Computed values

formula & system & theory & remark & result \\
\hline
Al-for-Ti substitution at the Σ = 5 (210)[001] symmetric tilt GB in rock-salt-structured TiN & one segregated atom for every 0.80 nm² of boundary & RPBE & not checked against measurements & Rice-Wang embrittlement energy per solute atom, signed negative for embrittlers and positive for cohesion enhancers, solute at its lowest-energy site on either fracture surface 0.09 eV \\
Ni at the Σ13 (510)[001] symmetric tilt grain boundary in bcc Mo & one segregated atom for every 0.76 nm² of boundary & r²SCAN & only its sign was checked against measurements & Rice-Wang embrittlement energy per solute atom, signed negative for embrittlers and positive for cohesion enhancers, solute at its lowest-energy site on either fracture surface -0.15 eV; W_sep(segregated) − W_sep(clean), solute at the lowest-energy site on either fracture surface -0.03 J m-2 \\
F at the Σ11 (332)[1-10] symmetric tilt grain boundary in fcc Cu & one solute atom per 1.20 nm² & RPBE & only its sign in r2SCAN was checked against measurements & Rice-Wang embrittlement energy per solute atom, signed negative for embrittlers and positive for cohesion enhancers, solute at its lowest-energy site on either fracture surface -1.89 eV \\
interstitial fluorine at the coincidence interface joining the (110) face of tetragonal MoSi2 to the nitrogen-terminated (0001) face of TaN in the WC structure & A = 0.71 nm² per solute, coincidence lattice of 4:9 surface meshes, azimuthal rotation 0.1°, TaN strained by 2.8% and 2.5% & r²SCAN & this method missed its lab check; an idealized interface, with no sites tried inside the TaN; the fracture surfaces are metastable; the host has moments that may be an artifact & Rice-Wang embrittlement energy per solute atom, signed negative for embrittlers and positive for cohesion enhancers, solute ending up on the TaN fracture surface -3.31 eV; ΔW_sep (solute on the TaN fracture surface) -0.75 J m-2 \\